Calculated properties

* In (P63/mmc), (0001) surface, 19.4 Å film: PBEsol+D3(BJ) density of states N(E) averaged over approximately E<sub>F</sub> ± 0.2 eV 0.467 states/eV per atom
* intermetallic Co<sub>4</sub>Cu (Immm): LDA density of states N(E) averaged over approximately E<sub>F</sub> ± 0.2 eV 0.975 states/eV per atom, spin polarization near E<sub>F</sub> -67.09 %, largest local magnetic moment (spin contribution) 1.584 μ_B
* CoTi, (110) film, about 12 Å thick, with Ga for the outermost Ti: PBEsol (remark: doubtful) density of states N(E) averaged over approximately E<sub>F</sub> ± 0.2 eV 0.808 states/eV per atom, spin polarization near E<sub>F</sub> 14.35 %
* gold(111) (Fm-3m), 11.8 Å film: r2SCAN density of states N(E) averaged over approximately E<sub>F</sub> ± 0.2 eV 0.291 states/eV per atom
* VHfS4 (P2/m), sheet, 2 layers: PBE+D3(BJ) density of states N(E) averaged over approximately E<sub>F</sub> ± 0.2 eV 0.450 states/eV per atom, spin polarization near E<sub>F</sub> 91.79 %, largest local magnetic moment (spin contribution) 1.021 μ_B
* simple cubic germanium: WC density of states N(E) averaged over approximately E<sub>F</sub> ± 0.2 eV 0.463 states/eV per atom, mean carrier speed at the Fermi energy 14.22 10⁵ m/s
* intermetallic Fe<sub>2</sub>Mn(0001) (P-3m1), 17.9 Å film: PBE (remark: not the ground state; doubtful) density of states N(E) averaged over approximately E<sub>F</sub> ± 0.2 eV 1.343 states/eV per atom, spin polarization near E<sub>F</sub> -7.90 %, largest local magnetic moment (spin contribution) 0.994 μ_B
* CeFeCoP<sub>2</sub> (cerium iron cobalt phosphide) (I-4m2), (100) surface, 5.6 Å film: PBE (remark: doubtful) density of states N(E) averaged over approximately E<sub>F</sub> ± 0.2 eV 1.722 states/eV per atom
* Zr3Cd (Pm-3m): PBEsol density of states N(E) averaged over approximately E<sub>F</sub> ± 0.2 eV 0.906 states/eV per atom
* GeSi<sub>3</sub> (C2): PBE density of states N(E) averaged over approximately E<sub>F</sub> ± 0.2 eV 0.101 states/eV per atom
* WC-type niobium nitride(11-20) (P-6m2), 4.4 Å film: PBEsol density of states N(E) averaged over approximately E<sub>F</sub> ± 0.2 eV 0.893 states/eV per atom
* IrNiSi2 (Pmm2): LDA density of states N(E) averaged over approximately E<sub>F</sub> ± 0.2 eV 0.284 states/eV per atom, mean carrier speed at the Fermi energy 5.463 10⁵ m/s
* Rh<sub>3</sub>Si<sub>2</sub> (rhodium silicide) (P-3m1): optB88-vdW density of states N(E) averaged over approximately E<sub>F</sub> ± 0.2 eV 0.247 states/eV per atom
* intermetallic RuFe<sub>2</sub>(100) (Fmmm), 4.3 Å film: PBE density of states N(E) averaged over approximately E<sub>F</sub> ± 0.2 eV 1.676 states/eV per atom, spin polarization near E<sub>F</sub> -14.65 %, largest local magnetic moment (spin contribution) 2.880 μ_B
* CaAgCoAs<sub>2</sub> (calcium silver cobalt arsenide) (I-4m2), (100) surface, 6.2 Å film: PW91 density of states N(E) averaged over approximately E<sub>F</sub> ± 0.2 eV 0.601 states/eV per atom
* fcc calcium: r2SCAN density of states N(E) averaged over approximately E<sub>F</sub> ± 0.2 eV 1.172 states/eV per atom, mean carrier speed at the Fermi energy 4.312 10⁵ m/s
* TiC, (001) film, about 11 Å thick: PBE density of states N(E) averaged over approximately E<sub>F</sub> ± 0.2 eV 0.158 states/eV per atom
* Mo<sub>2</sub>SeTe<sub>3</sub> (Pm), 2D sheet, 1 layer: LDA density of states N(E) averaged over approximately E<sub>F</sub> ± 0.2 eV 0.330 states/eV per atom
* alpha-Ti (P63/mmc), (0001) surface, 11.5 Å film: PBE density of states N(E) averaged over approximately E<sub>F</sub> ± 0.2 eV 1.411 states/eV per atom
* intermetallic CoCu<sub>2</sub>(110) (I4/mmm), 8.7 Å film: RPBE density of states N(E) averaged over approximately E<sub>F</sub> ± 0.2 eV 0.802 states/eV per atom, spin polarization near E<sub>F</sub> -67.97 %, largest local magnetic moment (spin contribution) 1.785 μ_B
* Ta<sub>2</sub>NbN<sub>3</sub> (tantalum niobium nitride) (P-62m), (10-10) surface, 4.5 Å film: PBEsol density of states N(E) averaged over approximately E<sub>F</sub> ± 0.2 eV 0.977 states/eV per atom
* V<sub>3</sub>B<sub>4</sub> (vanadium boride) (Immm), (100) surface, 7.4 Å film: LDA density of states N(E) averaged over approximately E<sub>F</sub> ± 0.2 eV 0.438 states/eV per atom
* B2 ruthenium aluminide (Pm-3m): LDA density of states N(E) averaged over approximately E<sub>F</sub> ± 0.2 eV 0.788 states/eV per atom, mean carrier speed at the Fermi energy 5.625 10⁵ m/s
* Co2AlBi (P21): PBE (remark: doubtful) density of states N(E) averaged over approximately E<sub>F</sub> ± 0.2 eV 0.592 states/eV per atom
* Ti<sub>2</sub>VN<sub>3</sub> (titanium vanadium nitride) (I4/mmm), (001) surface, 18.8 Å film: PBEsol density of states N(E) averaged over approximately E<sub>F</sub> ± 0.2 eV 0.524 states/eV per atom
* Ge5SiC2 (P3m1): r²SCAN+D3(BJ) density of states N(E) averaged over approximately E<sub>F</sub> ± 0.2 eV 0.082 states/eV per atom
* Hf<sub>3</sub>S<sub>2</sub>Se<sub>2</sub>Te<sub>2</sub> (C2/m), 2D sheet, 1 layer: r2SCAN (remark: doubtful) density of states N(E) averaged over approximately E<sub>F</sub> ± 0.2 eV 0.091 states/eV per atom
* intermetallic AgIn(11-20) (P3m1), 9.4 Å film: PBEsol (remark: doubtful) density of states N(E) averaged over approximately E<sub>F</sub> ± 0.2 eV 0.316 states/eV per atom
* Fe3Pt, (111) film, about 9 Å thick, with Os for the outermost Fe: r2SCAN density of states N(E) averaged over approximately E<sub>F</sub> ± 0.2 eV 0.936 states/eV per atom, spin polarization near E<sub>F</sub> -5.57 %, largest local magnetic moment (spin contribution) 3.036 μ_B
* Ta6Mo (C2/m), (001) surface, 21.7 Å film: PBEsol density of states N(E) averaged over approximately E<sub>F</sub> ± 0.2 eV 1.091 states/eV per atom
* TaWN<sub>2</sub> (tantalum tungsten nitride) (Pmn2<sub>1</sub>), (100) surface, 6.1 Å film: PBEsol density of states N(E) averaged over approximately E<sub>F</sub> ± 0.2 eV 0.341 states/eV per atom
* intermetallic W<sub>2</sub>Mo(100) (C2/m), 9.5 Å film: r²SCAN+rVV10 density of states N(E) averaged over approximately E<sub>F</sub> ± 0.2 eV 0.969 states/eV per atom